Simulation summary

With vdW-DF2, we obtain for S substituting for N (site 3 of 7) in ScGa3Al3N7 in Cm (1 in 21) (remark: doubtful: it includes the strain energy of another functional's geometry) a ΔE_sub of 2.2 eV. With HSE06, we obtain for the (100) surface of InGa2As2Sb in I-4m2 (4.2 Å film) a calculated min. direct gap of 1.455 eV.